DFT results

r2SCAN predicts that Y3Ni3In in Cmcm, no. 63 has an ε′(633 nm) of -3.4 and an ε″(633 nm) of 18.
r2SCAN gives Sc2Ru6BC in Fm-3m, no. 225 an ε′(633 nm) of 10 and an ε″(633 nm) of 15.
r2SCAN gives ScZr3Zn4 in P4/mmm, no. 123 an ε′(633 nm) of 6.3 and an ε″(633 nm) of 24.
r2SCAN gives Ca3Pt2Ga9 in Immm, no. 71 an ε′(633 nm) of -4.2 and an ε″(633 nm) of 21.
r2SCAN gives TiNi7 in P-6m2, no. 187 an ε′(633 nm) of -2.9 and an ε″(633 nm) of 26.
r2SCAN gives Ba2SrGe2 in Immm, no. 71 an ε′(633 nm) of 7.9 and an ε″(633 nm) of 17.
r2SCAN predicts that Y4CoIn3 in P4/mmm, no. 123 has an ε′(633 nm) of 1.8 and an ε″(633 nm) of 19.
r2SCAN predicts that FeSi-type PtAl has an ε′(633 nm) of 2.5 and an ε″(633 nm) of 18.
r2SCAN predicts that La3GaSn6 in Cmmm, no. 65 has an ε′(633 nm) of -4.6 and an ε″(633 nm) of 19.
r2SCAN predicts that Heusler Ru2NbGa has an ε′(633 nm) of 31 and an ε″(633 nm) of 22.
r2SCAN predicts that Ta2Nb3W in Cmmm, no. 65 has an ε′(633 nm) of -0.28 and an ε″(633 nm) of 18.
r2SCAN+rVV10 predicts that Ba2SnBi4 in I4/mmm, no. 139 has an ε′(633 nm) of -13 and an ε″(633 nm) of 11.
r2SCAN predicts that Li2CeFeH8 in P2/m, no. 10 has an ε′(633 nm) of 6.2 and an ε″(633 nm) of 2.1.
r2SCAN gives Ba2Pd6SiP in R-3m, no. 166 an ε′(633 nm) of 4.9 and an ε″(633 nm) of 16.
r2SCAN gives MoGa3 in C2/m, no. 12 an ε′(633 nm) of 23 and an ε″(633 nm) of 21.
r2SCAN gives Y6InAl5 in Immm an ε′(633 nm) of -2.7 and an ε″(633 nm) of 31.
r2SCAN gives Ca8Zn2Al in Immm, no. 71 an ε′(633 nm) of -8.7 and an ε″(633 nm) of 8.4.
r2SCAN predicts that Rh4CuGa3 in Pmmm, no. 47 has an ε′(633 nm) of 0.43 and an ε″(633 nm) of 21.
r2SCAN gives HfRhCuZn in I-4m2 an ε′(633 nm) of 3.6 and an ε″(633 nm) of 25.
r2SCAN predicts that Mn2CrGa in P4/mmm, no. 123 has an ε′(633 nm) of -1.1 and an ε″(633 nm) of 15.
r2SCAN gives Sc2Ru5ZnB2 in P4/mbm, no. 127 an ε′(633 nm) of -3.2 and an ε″(633 nm) of 14.
r2SCAN gives Sc6NiZn5 in Cmmm, no. 65 an ε′(633 nm) of 2.0 and an ε″(633 nm) of 14.
r2SCAN predicts that Sc4MgZn3 in R-3m has an ε′(633 nm) of 1.3 and an ε″(633 nm) of 18.
r2SCAN gives Zr2Ir5AlB2 in P4/mbm, no. 127 an ε′(633 nm) of 14 and an ε″(633 nm) of 16.
r2SCAN predicts that Y6As3PSe2 in C2/m, no. 12 has an ε′(633 nm) of 7.2 and an ε″(633 nm) of 3.3.
r2SCAN gives La2YMg9 in R-3m, no. 166 an ε′(633 nm) of -11 and an ε″(633 nm) of 19.
r2SCAN predicts that TaNiPd2 in Pmmn, no. 59 has an ε′(633 nm) of 8.7 and an ε″(633 nm) of 31.
r2SCAN predicts that Sc3ZrTi2N6 in C2/m has an ε′(633 nm) of -1.2 and an ε″(633 nm) of 2.1.
r2SCAN predicts that TmCo6Ge6 in P6/mmm, no. 191 has an ε′(633 nm) of 6.5 and an ε″(633 nm) of 15.
r2SCAN gives Sr2Pd2Ag in Immm, no. 71 an ε′(633 nm) of -0.93 and an ε″(633 nm) of 9.7.
r2SCAN gives TaFeIrGa in F-43m, no. 216 an ε′(633 nm) of 14 and an ε″(633 nm) of 18.
r2SCAN predicts that Sr2IrPtIn4 in Amm2, no. 38 has an ε′(633 nm) of -2.9 and an ε″(633 nm) of 12.